First-principles data

| compound | space group | case | theory | result | experiment |
|---|---|---|---|---|---|
| CaRhSn2 | Cmcm | - | r²SCAN+rVV10 | theoretical density 7.22 g/cc; energy relative to the most stable decomposition products -40 meV per atom; E_coh 4.47 eV atom⁻¹; DOS at E_F 0.34 per eV per atom | - |
| LiRhAl2 | Fm-3m | - | r²SCAN+rVV10 | theoretical density 5.08 g/cc; energy relative to the most stable decomposition products -26 meV per atom; E_coh 4.46 eV atom⁻¹; DOS at E_F 0.35 per eV per atom | - |
| Ca15NiS16 | I4/mmm | without spin polarization | r²SCAN | theoretical density 2.69 g/cc; E_coh 4.85 eV atom⁻¹; DOS at E_F 0.394 per eV per atom | - |
| Na7Lu8AgS16 | R-3m | without spin polarization | HSE06 | theoretical density 5.21 g/cc | - |
| Zn16S15Cl | I-43m | - | r²SCAN | theoretical density 4.05 g/cc; energy relative to the most stable decomposition products 67 meV per atom; E_coh 3.08 eV atom⁻¹; DOS at E_F 0.13 per eV per atom | - |
| YCu31 | Pm-3m | without spin polarization | r²SCAN | theoretical density 8.94 g/cc; E_coh 3.88 eV atom⁻¹; DOS at E_F 0.319 per eV per atom | - |
| Ga27SiAs26 | F-43m | - | r²SCAN | theoretical density 5.22 g/cc; energy relative to the most stable decomposition products 12 meV per atom; E_coh 3.31 eV atom⁻¹; DOS at E_F 0.13 per eV per atom | - |
| YMg2Ge2 | P4/mmm | - | r²SCAN | theoretical density 4.49 g/cc; E_coh 3.57 eV atom⁻¹; DOS at E_F 0.314 per eV per atom | - |
| Li2RhPb | F-43m | - | r²SCAN+rVV10 | theoretical density 8.44 g/cc; energy relative to the most stable decomposition products 2 meV per atom; E_coh 3.36 eV atom⁻¹; DOS at E_F 0.45 per eV per atom | - |
| Zn16OS15 | I-43m | - | r²SCAN | theoretical density 4.22 g/cc; energy relative to the most stable decomposition products 19 meV per atom; E_coh 3.21 eV atom⁻¹ | - |
| D022-ScAl3 | - | - | r²SCAN+rVV10 | theoretical density 2.99 g/cc; energy relative to the most stable decomposition products 106 meV per atom; E_coh 4.24 eV atom⁻¹; DOS at E_F 0.47 per eV per atom | ScAl3 (Pm-3m): density = 3.032 g/cm³ (X-ray density) |
| Sc2Au3 | I4/mmm | - | r²SCAN | theoretical density 12.04 g/cc; energy relative to the most stable decomposition products 10 meV per atom; E_coh 4.52 eV atom⁻¹; DOS at E_F 0.45 per eV per atom | - |
| ThMg2Sn2 | P4/mmm | - | r²SCAN | theoretical density 6.72 g/cc; E_coh 3.52 eV atom⁻¹; DOS at E_F 0.319 per eV per atom | - |
| BiZn16S15 | I-43m | without spin polarization | r²SCAN | theoretical density 4.47 g/cc; E_coh 3.04 eV atom⁻¹; DOS at E_F 0.38 per eV per atom | - |
| Ba2CuO2Br | R-3m | - | r²SCAN+rVV10 | theoretical density 4.85 g/cc; energy relative to the most stable decomposition products -6 meV per atom; E_coh 4.90 eV atom⁻¹ | - |
| LiRhGa2 | Fm-3m | - | r²SCAN+rVV10 | theoretical density 7.72 g/cc; energy relative to the most stable decomposition products -11 meV per atom; E_coh 3.95 eV atom⁻¹; DOS at E_F 0.34 per eV per atom | - |
| LaSiBr | P-3m1 | - | r²SCAN+D4 | theoretical density 4.90 g/cc; DOS at E_F 0.28 per eV per atom | - |
| Sr2CuO2Br | R-3m | - | r²SCAN+rVV10 | theoretical density 4.43 g/cc; E_coh 4.83 eV atom⁻¹ | - |
| BaAlSiH | P3m1 | - | r²SCAN+rVV10 | theoretical density 3.83 g/cc; energy relative to the most stable decomposition products -77 meV per atom; E_coh 3.84 eV atom⁻¹ | - |
| Ca15CuS16 | I4/mmm | - | HSE06 | theoretical density 2.69 g/cc | - |
| Mg26CoO27 | Fm-3m | - | r²SCAN | theoretical density 3.74 g/cc; energy relative to the most stable decomposition products 6 meV per atom; E_coh 5.24 eV atom⁻¹ | - |
| Y2MgIr2 | Immm | - | r²SCAN | theoretical density 9.32 g/cc; E_coh 5.64 eV atom⁻¹; DOS at E_F 0.461 per eV per atom | - |